Simulation summary

| formula | symmetry | theory | average volume per atom [A^3/atom] |
|---|---|---|---|
| SnSi3 | P3m1 | DFT (LDA) | 23 |
| Mg2STe | P3m1 | DFT-PBEsol | 28 |